- Ba7Ti2Nb4O21 (R-3m): DFT-r2SCAN isochoric specific heat at 298 K 0.387 J/(g K)
- MgSeF6 (P21/c): DFT-HSE06 electronic permittivity 2.39, refractive index 1.55, birefringence 0.004, reflectance below the gap 0.046, electronic polarisability 8.00 Å³ per formula unit
- PrTbYb2S6 (P21/m), at 300 K: r²SCAN+rVV10 frequency below which heat is carried in 100 nm grains (50%) 60 cm-1, frequency below which heat is carried in 100 nm grains (90%) 108 cm-1
- Cu2ZnSiTe2S2 (Fmm2): DFT-r2SCAN rms displacement at 298 K (S, a) 0.098 Å, rms displacement at 298 K (S, b) 0.096 Å, rms displacement at 298 K (S, c) 0.096 Å